zinc-blende SiGe in F-43m, interstitial F, an ordered alloy, charge 0, spin 1/2, about Cs symmetry, nucleus: Si with 4 Ge at 2.38 to 2.40 Å, 5.51 Å from the atom with the most spin, mean of 2 alike by r2SCAN on HSE06 geometries (remark: this charge is never the stable one; the isotropic part lacks core polarization) => isotropic ²⁹Si hyperfine coupling a -33.1 MHz, axial ²⁹Si hyperfine coupling b (A∥ = a + 2b) -2.54 MHz
NH2O⁻-mediated Si–N bond breaking in the Si(NHSiH3)3-NH2 cluster model of silicon nitride in water, 3 further explicit waters, etchant at 1 mol/L, associative path by B3LYP-D4/C-PCM (remark: this method missed its lab check; a lower path may exist; ωB97M-V's Si-N barriers are far below those from measured etch rates) => Gibbs energy rise at 25 °C (between the two points that set ωB97M-V's barrier) 90.9 kJ/mol
single Co adatom on the Ta(110) surface whose outermost layer is one-quarter In by transition-state theory on PBEsol with r2SCAN+rVV10's prefactor (remark: not checked against measurements; functionals disagree on its spin; the added element's arrangement is assumed) => rate per path of hopping in the easiest direction (25 °C) 1.4e-12 s⁻¹, rate per path of hopping in the easiest direction (100 °C) 1.1e-07 s⁻¹, rate per path of hopping in the easiest direction (250 °C) 0.044 s⁻¹, rate per path of hopping in the easiest direction (400 °C) 56 s⁻¹
aqueous conversion of [Hf(C3H2O4)2(H2O)3] (distorted pentagonal bipyramidal, singlet, ligand bound by 4 carboxyl O) to [Hf(C3H2O4)(C3H3O4)(OH)(H2O)2] (pentagonal bipyramidal, singlet, ligand bound by 4 carboxyl O, protonated at carboxyl O), balanced by liquid water; ligand, in any protonation state: malonate by ωB97M-V/SMD//B3LYP-D4 with no outer waters (remark: not checked against measurements) => standard Gibbs energy change at 25 °C 4.1 kJ/mol
bare (111)-oriented copper surface, surface Cu atom (bonded to 2 H and 9 Cu; 0.1 Å above the adsorbate-free surface's top heavy atom) beside reacted GeH2 (split into Ge (on Cu) and 2 × H (on Cu)), coverage 1.14 per nm² by r2SCAN ΔSCF on r2SCAN+rVV10 geometries (remark: its lab check passed, but had no case like this; other products may be lower) => core-level Cu 2p3/2 binding energy (from the Fermi level, calibrated to one measured line) 932.84 eV, core-level Cu 2p3/2 binding-energy shift (relative to the substrate's own line) 0.04 eV, initial-state part of the Cu 2p3/2 shift (relative to the substrate's own line) 0.05 eV, final-state (screening) part of the Cu 2p3/2 shift (relative to the substrate's own line) -0.01 eV
a-InGaZnO (In:Ga:Zn = 3:2:1), In atom (bonded to 5 O; 2.63 Å from the defect) at an O vacancy (charge +2; the missing O was bonded to 4 In; nearest metals In at 2.4 Å, In at 2.6 Å, In at 2.6 Å, In at 2.7 Å and Ga at 3.8 Å) by DFT-r2SCAN (remark: such values missed their lab check, which had only other elements; a learned potential made the glass) => quadrupole coupling C_Q of ¹¹⁵In -337 MHz, field-gradient asymmetry η 0.47
the aqueous cleavage of the Sn-O bond of Sn(OH)2F-OSn(OH)3 (a cluster model of SnO2) by acid hydrolysis with H3O⁺, 3 further explicit waters, etchant at 1 mol/L, hydrolysis by r2SCAN-D4/SMD//B3LYP-D4 (remark: this method missed its lab check; includes the metal's uptake of water; the metal may hold too few waters; forms with a further bridge, which can be much lower, were left out) => Gibbs energy of the reactant complex relative to the separated reactants (25 °C) -97.7 kJ/mol, Gibbs energy of the transition state relative to the separated reactants (Sn-O breaks, 25 °C) -53.1 kJ/mol, Gibbs energy of the product complex relative to the separated reactants (25 °C) -87.3 kJ/mol
Y-doped polar orthorhombic Hf0.5Zr0.5O2 (Pca2₁) with Y on 6.25% of cation sites and charge-compensating vacancies on 1.56% of O sites, clamped to the polar phase's (001) plane at -3% biaxial strain, in its own lowest orientation, one quasi-random Hf15Zr15Y2O63 cell by r2SCAN+rVV10 (remark: not checked against measurements) => shortest edge of the pseudocubic cell 4.903 Å, middle edge of the pseudocubic cell 5.104 Å, longest edge of the pseudocubic cell 5.324 Å
borophosphosilicate glass with three B and two P to 14 Si (modelled as Si28B6P4O75), one NH3 molecule, at one cell's bottleneck, in a ring of 8 Si, 1 B, 2 P and 11 O atoms, centred 2.25 Å from the nearest atom of the undisturbed glass, closest contact H to O 2.10 Å by r2SCAN+rVV10 (remark: the glass is a bond-switching model; the barrier is only a lower bound for its path; a lower path may be missing) => length of the hop over the barrier 2.2 Å, largest net move of an atom of the glass in the hop over the barrier 0.3 Å, barrier of that single hop from its shallower side (at coarser settings) 0.22 eV, barrier of that single hop from its deeper side (at coarser settings) 0.59 eV
a-InGaZnO (In:Ga:Zn = 4:2:3), O atom (bonded to 1 In, 1 Ga and 1 Zn; 3.48 Å from the defect) at an O vacancy holding one H (charge -1; as H on metal; the missing O was bonded to 2 In and 1 Ga; nearest metals In at 1.9 Å, In at 2.1 Å, Ga at 2.9 Å, In at 3.1 Å and Ga at 3.2 Å) by DFT-r2SCAN (remark: not checked against measurements; a learned potential made the glass; it may ionize in a larger cell; metals trap two of the electrons, and in HSE06 such forms are almost never as stable as charge +1; includes a lasting rearrangement of the glass; without the cell's charged background, about 0.2 eV higher per unit of positive charge; with the core hole its sign may differ) => initial-state O 1s binding-energy shift (relative to its element's mean in the defect-free film) -0.19 eV, initial-state O 1s binding-energy shift (relative to the same atom without the defect) 0.10 eV
a-HfO2 with an OH site density of 6.7 sites/nm², reaction [C4H12NSi]* + Ru(tmm)(CO)3 → [C4H12NSi]Ru(tmm)(CO)2* + CO (Ru(tmm)(CO)3 = tricarbonyl(trimethylenemethane)ruthenium) at a full inhibitor layer of bis(dimethylamino)dimethylsilane (bound by SiMe2(NMe2)2 + H* → SiC4H12N* + C2H7N; 1.7 per nm²), 1.19 nm² cell by r2SCAN+rVV10 (remark: not checked against measurements; one patch of a glass that a learned potential made) => reaction energy (from the separated reactants to the adsorbed products) 1.12 eV, reaction energy (from the separated reactants to the separated products) 1.12 eV
Ru (0001), bare, reaction Ru(tmm)(CO)3 → Ru(tmm)(CO)2* + CO* (Ru(tmm)(CO)3 = tricarbonyl(trimethylenemethane)ruthenium) at a full inhibitor layer of HCOOH (bound by HCOOH → CHO2* + ½ H2; 7.6 per nm²), less one molecule per cell,, 1.57 nm² cell by r2SCAN+rVV10 (remark: not checked against measurements; the inhibitors move aside, over an unknown barrier) => reaction energy (from the separated reactants to the adsorbed products) -0.49 eV
clean RuAl(110) slab, N atom (in C8H24N4Ta; bonded to 2 C and Ta; N-C 1.45 Å, N-Ta 2.04 Å) of reacted Ta(NMe2)5 (split into C8H24N4Ta (on Al and Ru), C2H5N (on Al and Ru) and H (on Ru)), coverage 1.00 per nm² by r2SCAN ΔSCF on r2SCAN+rVV10 geometries (remark: its lab check passed, but had no case like this; other products may be lower; the hole is probably overscreened in this small cell; a charge-transfer final state, so the main line may lie higher) => core-level N 1s binding energy (from the Fermi level, calibrated to one measured line) 398.29 eV
single Co adatom on a free-standing pristine GaSe monolayer by rev-vdW-DF2 on r2SCAN+rVV10 geometries (remark: not checked against measurements; a trap on the path costs more to leave) => barrier to pass through the sheet from where it lands 0.01 eV
SnO2:Zr (P42/mnm, 6.25% of the Sn sublattice, [Zr] = 1.7×10²¹ cm⁻³), periodic array of neutral dopants, at the undoped r2SCAN lattice, no spin-orbit coupling by DFT-r2SCAN (remark: not checked against measurements) => number of free carriers per dopant in the host's bands 0.00
Fe(001)/P4mm-BaTiO3(001)/Fe(001) junction in short circuit, 17 cation planes thick, ending in TiO2, bcc Fe strained to fit the film, abrupt single-domain model by RPBE on r2SCAN+rVV10 geometries (remark: not checked against measurements; carriers spilled into the film in r2SCAN+rVV10, so barriers and fields reflect a pinned band edge, not the interface) => out-of-plane electric field in the film (negative if it opposes the polarization) -0.9 MV/cm
SiO2 (amorphous, free surface OH: 1.4 nm⁻²), etch step (*O)3Si(OH) + HF(g) → (*O)2SiF(OH) + *OH (HF breaking the Si-O back bond), at the Si that starts bonded to O at 1.62, O at 1.63, O at 1.65 and O at 1.66 Å, whose 1.66 Å bond breaks, 1.45 nm² cell by r2SCAN+rVV10 (remark: one patch of a glass that a learned potential made; one site of one small amorphous model; the surface is metastable, as it has a lower form) => Si-F distance at the transition state (a bond that the reaction forms) 2.13 Å, O-H distance at the transition state (a bond that the reaction forms) 1.25 Å, F-H distance at the transition state (a bond that the reaction breaks) 1.11 Å, Si-O distance at the transition state (a bond that the reaction breaks) 1.84 Å, lower bound on the transition state's imaginary frequency 469 cm-1
Ta at the coincidence interface of Mo(110) with TiN(001), one solute atom per 0.84 nm², matched at 12:10 surface cells, rotated by 26.2°, TiN strained by -1.9% and -4.1% by DFT-PBEsol (remark: the same calculation in r2SCAN missed its lab check; an idealized interface, with no sites tried inside the TiN; the fracture surfaces are metastable) => Rice-Wang change in the work of separation per solute atom (negative if embrittling) (solute on the TiN fracture surface) 5.31 eV
F atom elimination from GaHF upon gas-phase electron capture to leave the GaH⁻ anion by ωB97M-V//ωB97X-D3(BJ) (remark: not checked against measurements) => thermochemical threshold energy at 0 K 3.90 eV
gaseous Fe(CO)3(OH2)⁺, quartet, cation of: aquatricarbonyliron by ωB97X-D3(BJ) (remark: a ground state's spin is unsure) => highest Hirshfeld spin population on one carbonyl ligand 0.05, Hirshfeld spin population on the aqua ligand 0.05
W (110), bare, reaction iPrOH → OiPr* + H* (by O-H scission; iPrOH = isopropanol), 1.13 nm² cell by optB88-vdW//r2SCAN+rVV10 (remark: not checked against measurements) => reaction energy (from the separated reactants to the adsorbed products, with the surface annealed) -2.57 eV
isolated N⁰–Rh⁰ atom pair, lowest electronic state found by scalar-relativistic r2SCAN => energy of the next electron configuration found above the lowest (0.5 Å apart) 0.29 eV, energy of the next electron configuration found above the lowest (0.6 Å apart) 0.12 eV, energy of the next electron configuration found above the lowest (0.7 Å apart) 0.51 eV, energy of the next electron configuration found above the lowest (0.8 Å apart) 0.71 eV, energy of the next electron configuration found above the lowest (0.9 Å apart) 0.82 eV, energy of the next electron configuration found above the lowest (1 Å apart) 0.83 eV
Si(100)-(2×1), with one OH and one H on each dimer, and every OH on the same side of the row, intact adsorbed AlCl3, coverage 0.85 per nm² by r2SCAN on r2SCAN+rVV10 geometries => shift of the vacuum level by the adsorbate (relative to the adsorbate-free surface) 0.95 eV
alpha-Al2O3 in R-3c, vacancy of Al next to a vacancy of O, in its lowest form at each charge by DD-r2SCAN (remark: not checked against measurements) => transition level above valence band (0/-1) 2.74 eV, pressure coefficient of the transition level's height above the valence band (0/-1) 2 meV/GPa, pressure coefficient of the transition level's depth below the conduction band (0/-1) 48 meV/GPa
alpha-GeSe in Pnma, interstitial Mg by DD-RSH-CAM (remark: the guest may have taken a host atom's site; this charge state isn't settled) => distance from the Mg atom to its nearest neighbour, Se (charge 0) 2.47 Å
gaseous N2O, name: nitrous oxide by ωB97M-V//ωB97X-D3(BJ) => vertical ionization energy 12.79 eV, adiabatic ionization energy 12.72 eV
gaseous W(CO)(PH3)⁻, doublet, anion of: carbonyl(phosphine)tungsten by ωB97M-V//ωB97X-D3(BJ) (remark: spin-contaminated) => electronic energy of the quartet relative to the doublet 0.21 eV
step MoBr4* + H* → MoBr3* + HBr* on Mo3Si(110) with Si termination by harmonic transition-state theory on rev-vdW-DF2 (remark: this method missed its lab check on barriers; probably too high; only an estimate, as no saddle converged) => log10 of the forward rate constant in s⁻¹ (200 °C, per site at unit coverages) 2.4, log10 of the forward rate constant in s⁻¹ (300 °C, per site at unit coverages) 4.7, log10 of the forward rate constant in s⁻¹ (400 °C, per site at unit coverages) 6.3, log10 of the backward rate constant in s⁻¹ (300 °C, per site at unit coverages) 6.6
reaction SnHF2(g) → SnHF(g) + F(g) by ωB97M-V//ωB97X-D3(BJ) (remark: not checked against measurements) => bond dissociation energy at 0 K 3.48 eV
a-InGaZnO (In:Ga:Zn = 4:1:1), O atom (bonded to 4 In; to 3 In without the defect; 2.40 Å from the defect) at an O vacancy holding one H (charge -1; as H on metal; the missing O was bonded to 4 In; nearest metals In at 1.8 Å, In at 2.0 Å, In at 2.6 Å, In at 2.8 Å and In at 3.4 Å) by DFT-r2SCAN (remark: not checked against measurements; a learned potential made the glass; it may ionize in a larger cell; metals trap two of the electrons, and in HSE06 such forms are almost never as stable as charge +1; without the cell's charged background, about 0.2 eV higher per unit of positive charge; with the core hole its sign may differ) => initial-state O 1s binding-energy shift (relative to its element's mean in the defect-free film) 0.09 eV, initial-state O 1s binding-energy shift (relative to the same atom without the defect) 0.01 eV
a-Si3N4 slab terminated by NH2 (4.3 nm⁻²) and NH (4.3 nm⁻²), bis(ethylcyclopentadienyl)ruthenium adsorbed on a full inhibitor layer of acetylacetone (enol) (bound by Hacac + NH2* → C5H7O2* + NH3; 3.4 per nm²), less one molecule per cell,, 1.16 nm² cell by transition-state theory on rev-vdW-DF2//r2SCAN+rVV10 (remark: not checked against measurements; one patch of a glass that a learned potential made; the slab has a lower form; with estimated vibrations) => Arrhenius activation energy of molecular desorption (250 °C) 0.64 eV, log10 of the rate constant of molecular desorption in s⁻¹ (150 °C) 10.6, log10 of the rate constant of molecular desorption in s⁻¹ (250 °C) 12.1, log10 of the rate constant of molecular desorption in s⁻¹ (350 °C) 13.0
gas-phase electron-impact dissociative ionization e + HfFCl2 → HfCl2⁺ + F + 2e by B2GP-PLYP-D3(BJ)//ωB97X-D3(BJ) (remark: not checked against measurements) => thermochemical threshold energy at 0 K 14.27 eV